Ba2ZrSnO6 (P4/mmm)
functional: rigid-ion Morse (force field)
remark: without LO-TO splitting
highest Γ-point phonon frequency: 846 cm^-1

Nb2O5 (niobia) (Pmmn, #59), -3% equibiaxial strain in (010), other strain components zero
functional: PBEsol
avg. NN distance rNN: 1.851 Å
minimum first-shell distance around O: 1.804 Å
maximum distance from O to its first-shell neighbors: 2.189 Å

MgCu2-type CaAl2
functional: PET-MAD-S 1.6 (machine-learned potential)
remark: without LO-TO splitting
highest Γ-point phonon frequency: 328 cm^-1

ordered Sn0.5Ge0.5O (P4mm, #99)
functional: r2SCAN+rVV10
mean atomic volume: 15.3 Å^3/atom

Ge2 Ir1 Pd7 Si6 (Pm, #6)
functional: PBE
ρ: 8.460 g/cm^3
avg. NN distance rNN: 2.456 Å
a-axis length: 5.668 Å
unit-cell parameter b: 3.483 Å
length of lattice vector c: 12.44 Å
β angle of the conventional unit cell: 90.23 degrees

W2SSe3 (P3m1), -1% uniaxial strain along [1-100]
functional: PBE+D3(BJ)
a-axis length: 3.225 Å
length of lattice vector c: 12.64 Å
ρ: 9.231 g/cm^3
avg. NN distance rNN: 2.487 Å
minimum first-shell distance around S: 2.411 Å
maximum distance from S to its first-shell neighbors: 2.419 Å

fluorite-type titanium dihydride, -1.2% strain applied along the [111] axis
functional: r2SCAN
density of states N(E) averaged over approximately EF ± 0.2 eV: 0.521 states/eV per atom
mean carrier speed at the Fermi energy: 2.059 10⁵ m/s
strain-induced change in total energy: -0.778 meV per atom
stress along the uniaxial loading direction (positive for tension): 1.596 GPa

Mo6FeCo6 (R-3m)
functional: PBE
ΔEf: -0.04 eV/atom

Mn5NiSnGe (Amm2)
functional: LDA
remark: doubtful: it includes the strain energy of another functional's geometry
ΔEf: 0.12 eV/atom

3C-elemental silver
functional: AM05
bulk modulus B: 110 GPa
lab value: bulk modulus = 100.7 GPa (300 K)

N3 Sc2 Y1 (I4/mmm, #139)
functional: PET-MAD-S 1.6 (machine-learned potential)
G_VRH: 142.8 GPa
Hill Young's modulus EH: 333.3 GPa
elastic stiffness constant C11: 355.7 GPa
elastic stiffness constant C12: 73.04 GPa
elastic stiffness constant C13: 71.80 GPa
elastic stiffness constant C33: 356.7 GPa

Ge1 O8 Si2 Sn1 (P1, #1), +3% equibiaxial strain in (001), other strain components zero
functional: GLLB-SC
computed direct gap Eg,dir: 5.916 eV

ordered Ga0.5Al1.5O3 (R-3, #148), +1.5% strain applied along the [0001] axis
functional: CHGNet 0.3.0 (machine-learned potential)
mean atomic volume: 9.8 Å^3/atom

As1 B2 Ga2 N3 (Pmm2, #25)
functional: HSE06@PBE
computed band-gap energy: 2.12 eV

Ba1 F6 Fe1 Li1 (P-31c, #163)
functional: r2SCAN
magnetic moment per atom: 0.56 Bohr magnetons per atom

PtNiSi (P63/mmc), at 2.5 GPa
functional: PET-OMAD-S (machine-learned potential)
mean atomic volume: 12.3 Å^3/atom